Simulation summary

Within PBEsol, a free-standing wire, 0.93 nm across and running along [110], of CoAl (cobalt aluminide) in Pm-3m, No. 221 (periodic Al12Co12 cell of 24 atoms, current parallel to the wire, at 300 K) (remark: not checked against measurements) is found to have a G_ball of 6.18 G₀, a G_ballistic/A of 0.708 ×10¹⁵ S/m², a conductance per unit cross section relative to bulk in the ballistic limit of 1.62, a (σ/τ)/(σ/τ)_bulk at equal constant τ of 1.10 and a majority-spin fraction of the ballistic conductance of 47 %. Within r2SCAN ΔSCF, the W_In–V_In pair in InGaZnO4 (IGZO) in P2/m, No. 10 (Ga and Zn ordered in rows, charge 0, on the In site with 6 O at 2.15 to 2.21 Å and the In site with 6 O at 2.17 to 2.23 Å, atom: O with 1 W at 1.83 Å, 1 Ga at 2.07 Å and 1 In at 2.43 Å, 1.8 Å from the defect) (remark: such values missed their lab check) is found to have an O 1s XPS chemical shift vs. the equivalent site in the defect-free crystal of 0.87 eV, an O 1s core-level binding energy shift relative to the average over O sites in the perfect crystal of 0.77 eV, an initial-state O 1s binding-energy shift with respect to the corresponding site in the pristine crystal of 1.08 eV and a final-state relaxation contribution to the O 1s BE shift from the perfect-lattice value at the same site of -0.21 eV.